DFT results

macedonite (lead titanate), Ni on the Pb site by r²SCAN -> Q_Bader(Ni), q = 0 1.02 e, Q_Bader(Ni), q = -1 0.78 e
sinoite (disilicon dinitride oxide), Ni on the Si site by r²SCAN (remark: this charge state isn't settled) -> Q_Bader(Ni), q = +1 1.39 e, Q_Bader(Ni), q = 0 1.40 e
2H-tungsten diselenide, Ni on the W site by r2SCAN+rVV10 (remark: this charge state isn't settled) -> Q_Bader(Ni), q = 0 0.38 e, Q_Bader(Ni), q = -2 0.36 e
clean (100) surface of NiO, top Ni atom (originally bonded to 5 O) carrying 2 HCOO (the surface has 2 H on its O atoms), 1.38 nm^2 surface supercell by r2SCAN+rVV10 -> Bader charge of the Ni atom 1.23 e, total net charge on the ligands (Bader) -1.44 e, outward relaxation of the Ni atom 0.93 Å, shortest bond length between the Ni atom and the surface 1.88 Å, remaining surface coordination of the Ni atom, ligands excluded 2
ZrO2 (zirconia) (Pca21, No. 29), Ni interstitial defect by r²SCAN -> Q_Bader(Ni), q = +4 1.45 e, Q_Bader(Ni), q = +3 1.30 e, Q_Bader(Ni), q = +2 1.15 e, Q_Bader(Ni), q = +1 0.72 e, Q_Bader(Ni), q = 0 0.34 e, Q_Bader(Ni), q = -2 -0.23 e
cuprite cuprous oxide, Ni on the Cu site by r²SCAN -> Q_Bader(Ni), q = 0 0.53 e, Q_Bader(Ni), q = -1 0.29 e
Al3YN4 (Cm, No. 8), Ni interstitial defect, ordered alloy by r²SCAN -> Q_Bader(Ni), q = +3 0.84 e, Q_Bader(Ni), q = +2 0.75 e, Q_Bader(Ni), q = +1 0.32 e, Q_Bader(Ni), q = 0 -0.27 e
NiCl2(10-14) plus one NiCl2 unit, added Ni atom (originally bonded to 4 Cl) carrying 1 hfac (the surface has 1 Cl fewer), 1.44 nm^2 surface supercell by r2SCAN+rVV10 -> Bader charge of the Ni atom 1.21 e, total net charge on the ligands (Bader) -0.68 e, outward relaxation of the Ni atom 0.57 Å, shortest bond length between the Ni atom and the surface 2.19 Å, remaining surface coordination of the Ni atom, ligands excluded 2
beta-gallium oxide, Ni interstitial defect by r²SCAN -> Q_Bader(Ni), q = +4 1.60 e, Q_Bader(Ni), q = +3 1.47 e, Q_Bader(Ni), q = +2 1.24 e, Q_Bader(Ni), q = +1 0.65 e, Q_Bader(Ni), q = 0 0.20 e
monoclinic HfO2 (P21/c), Ni on Hf's site by r²SCAN -> Q_Bader(Ni), q = +2 1.58 e, Q_Bader(Ni), q = 0 1.55 e, Q_Bader(Ni), q = -1 1.47 e, Q_Bader(Ni), q = -2 1.33 e, Q_Bader(Ni), q = -3 0.79 e, Q_Bader(Ni), q = -4 0.27 e
wurtzite GaN (P63mc), Ni on Ga's site by r²SCAN -> Q_Bader(Ni), q = 0 1.20 e, Q_Bader(Ni), q = -1 1.05 e
ordered In0.75Al0.25As (P-43m, No. 215), Ni on the Al site, ordered alloy by r2SCAN+rVV10 -> Q_Bader(Ni), q = 0 0.38 e, Q_Bader(Ni), q = -1 0.39 e